Simulation summary

Mo₄ZrSTe₉ (space group Cm); rVV10; enthalpy of formation: -0.33 eV/atom